Computed values

Mn replacing Mg (Mn_Mg) in magnesium oxide (MgO) [Fm-3m, No. 225] (q = 0, S = 5/2, near-Oh symmetry) was studied in DD-PBE0 on HSE06 geometries, where its spin population summed over all Mg atoms equals 0.02 electrons, its spin population summed over all Mn atoms equals 4.62 electrons and its spin population summed over all O atoms equals 0.36 electrons. An O atom (bonded to 3 Ga; 2.43 Å from the defect) at an O vacancy holding two H (charge 0; as two H on metals; the missing O was bonded to 2 Ga and 2 Zn; nearest metals Zn at 1.7 Å, Ga at 2.0 Å, Ga at 2.2 Å, Zn at 2.4 Å and Zn at 3.5 Å) in amorphous oxide of Ga and Zn in the atomic ratio 2:1 was studied in LAK on r2SCAN geometries (remark: such values missed their lab check; a learned potential made the glass), where its C_Q(¹⁷O) equals 5.32 MHz. Within r²SCAN, an O atom (bonded to 4 In; 3.38 Å from the defect) at interstitial H (charge +1; as a hydroxyl; nearest metals In at 2.4 Å, In at 2.6 Å, In at 2.7 Å, Ga at 2.8 Å and Ga at 2.8 Å) in amorphous In-Ga-Zn oxide (In:Ga:Zn = 4:1:1) (remark: not checked against measurements; a learned potential made the glass; includes a lasting rearrangement of the glass; without the cell's charged background, about 0.2 eV higher per unit of positive charge; with the core hole its sign may differ) is found to have an initial-state O 1s core-level binding energy shift relative to the O average in the defect-free film of 0.02 eV and a defect-induced initial-state shift in the O 1s binding energy of the same atom of 0.28 eV. Ge_Ta in a-Ta4N (arithmetic mean over sites) was studied in r²SCAN (remark: not checked against measurements; a learned potential made the glass), where its E_sub with μ_Ge and μ_Ta set to the bulk elements equals 0.57 eV. Within HSE06 ΔSCF on r2SCAN geometries, an O atom (neighbours Zn at 2.09 Å (which has 4 O), In at 2.13 Å (6 O), In at 2.15 Å (5 O), In at 2.23 Å (6 O); 3.03 Å from the defect) at interstitial H (charge -1; as H on metal; nearest metals Zn at 1.7 Å, In at 2.0 Å, Ga at 3.0 Å, In at 3.3 Å and Zn at 3.4 Å) in amorphous In-Ga-Zn oxide (In:Ga:Zn = 3:2:1) (remark: not checked against measurements; a learned potential made the glass; usually not the lowest form at this charge; includes a lasting rearrangement of the glass; without the cell's charged background, about 0.2 eV higher per unit of positive charge) is found to have an O 1s chemical shift in binding energy, referenced to the average of all O sites in the defect-free film of -0.72 eV. An H atom (neighbours Ga at 1.65 Å (which has 3 O), Zn at 2.05 Å (3 O), Zn at 2.11 Å (3 O); nearest O at 2.82 and 2.90 Å) at an O vacancy holding two H (charge +2; as one H on metal and a hydroxyl; the missing O was bonded to 1 Ga and 2 Zn; nearest metals Ga at 1.7 Å, Zn at 2.1 Å, Zn at 2.1 Å, Zn at 2.9 Å and Zn at 3.8 Å) in amorphous oxide of Ga and Zn in the atomic ratio 1:1 was studied in r²SCAN (remark: such values missed their lab check, which had only other elements; a learned potential made the glass), where its nuclear quadrupole coupling constant C_Q of ²H equals 0.055 MHz and its quadrupolar asymmetry parameter η_Q equals 0.49. Within r²SCAN, Mn substituting for Si at the coincidence interface of Si-terminated NiSi2(111) with Ti-terminated TiN(111) (substituting for Si 2.3 Å from the interface plane, one solute atom per 0.88 nm², matched at 7:12 surface cells, rotated by 10.9°, TiN strained by -2.8% and -2.8%) (remark: not checked against measurements; an idealized interface, with no sites tried inside the TiN; the solute relaxes over 1 Å off that site) is found to have a segregation energy relative to a substitutional site in bulk NiSi2 (negative = favorable segregation) of 0.72 eV. A Ni interstitial defect (Ni_i) in normal spinel magnesium aluminate was studied in r²SCAN (remark: a lower state may be missing), where its number of unpaired electrons in the +4 charge state equals 0.0, its number of unpaired electrons in the +3 charge state equals 1, its number of unpaired electrons in the +2 charge state equals 2, its number of unpaired electrons in the +1 charge state equals 1, its number of unpaired electrons in the 0 charge state equals 0.0 and its number of unpaired electrons in the -2 charge state equals 0.0. A Fe interstitial defect (Fe_i) in CuAu-ordered GaAlAs2 (ordered alloy) was studied in HSE06 (remark: a lower state may be missing; a charge may not be stable; this method missed its lab check), where its most positive thermodynamically stable charge state equals 2 e. Within TASK, a missing As atom near the interface of Al2O3 on In0.5Ga0.5As(001) terminated by cations (7.9 Å beneath interface 1 in In0.5Ga0.5As, upper cation-terminated (001) In0.5Ga0.5As–Al2O3 interface) (remark: one site in one model; one charge is only metastable; the same calculation in HSE06 missed its lab check) is found to have an E_t − E_v (-1/-2), In0.5Ga0.5As of 1.06 eV. Within r²SCAN, a V_N–O pair near the Al2O3/Al0.25Ga0.75N(0001) heterointerface (in the Al0.25Ga0.75N, 1.5 Å away from interface 1 with Al2O3, gallium face (0001)) (remark: one site in one model; the defect moves or rebonds away from this site; not checked against measurements) is found to have a passivation energy referenced to molecular O2 (negative = exothermic, E_F at mid-gap of Al0.25Ga0.75N) of -4.76 eV and a passivation reaction energy (negative if exothermic) from H2O, releasing H2 (Fermi level at mid-gap of Al0.25Ga0.75N) of -2.28 eV. tetragonal SrTiO3(001) (TiO2 termination), clean at the outset, carrying 14.9 adsorbed HCl per nm² (1.21 nm² surface cell) was studied in r2SCAN+rVV10 (remark: a rebuilt layer, which a real surface needn't reach; from a provisional projection), where its mean H-O ICOHP for added H bonded to 1 O equals -9.03 eV and its mean hydrogen–oxygen bond order (ICOBI) for added hydrogen bound to 1 O equals 0.72.